DFT results

formula & system & functional & remark & thermochemical threshold energy at 0 K [eV] \\
\hline
gas-phase reaction e + InCl(NH3) → NH3⁺ + InCl + 2e & - & ωB97M-V//ωB97X-D3(BJ) & not checked against measurements & 10.55 \\
gas-phase dissociative electron attachment e⁻ + MoCl5(SMe) → MoCl5 + SMe⁻ & - & r2SCAN-D4//ωB97X-D3(BJ) & not checked against measurements & -0.86 \\
dissociative attachment process e + TiOI2 → O + TiI2⁻ in the gas phase & - & CCSD(T)//ωB97X-D3(BJ) & not checked against measurements; some of this molecule's thresholds have a large triples correction; a ground state's spin is unsure & 5.26 \\
dissociative attachment process e + POBr2 → Br + POBr⁻ in the gas phase & - & r2SCAN-D4//ωB97X-D3(BJ) & not checked against measurements & -0.21 \\
gas-phase dissociative ionization e⁻ + InMe2(OH2) → InMe(OH2)⁺ + CH3 + 2 e⁻ & - & B2GP-PLYP-D3(BJ)//ωB97X-D3(BJ) & not checked against measurements & 7.80 \\
the gas-phase dissociative ionization e⁻ + WF6(SMe2) → WF6⁺ + Me2S + 2 e⁻ & - & PBE0-D3(BJ)//ωB97X-D3(BJ) & not checked against measurements & 13.87 \\
gas-phase dissociative ionization e⁻ + WOCl4(OMe2) → WCl4(OMe2) + O⁺ + 2 e⁻ & - & r2SCAN-D4//ωB97X-D3(BJ) & not checked against measurements & 19.98 \\
gas-phase ion-pair formation e⁻ + C6H5Br → Ph⁺ + Br⁻ + e⁻ & parent molecule: bromobenzene & PBE0-D3(BJ)//ωB97X-D3(BJ) & not checked against measurements & 8.47 \\
gas-phase dissociative ionization e⁻ + SiH3(OiPr) → SiH2(OiPr) + H⁺ + 2 e⁻ & - & B2GP-PLYP-D3(BJ)//ωB97X-D3(BJ) & not checked against measurements & 17.40 \\
gas-phase reaction e + Hf(SiH3)4 → SiH3⁺ + Hf(SiH3)3 + 2e & - & PBE0-D3(BJ)//ωB97X-D3(BJ) & not checked against measurements & 10.77 \\
the gas-phase dissociative electron attachment e⁻ + SiH(NEt2)2 → Si(NEt2)2 + H⁻ & - & ωB97M-V//ωB97X-D3(BJ) & not checked against measurements & 1.02 \\
the gas-phase dissociative electron attachment e⁻ + Cu(acac)(PH3) → Cu(PH3) + acac⁻ & acac: acetylacetonato & PBE0-D3(BJ)//ωB97X-D3(BJ) & not checked against measurements & 1.49 \\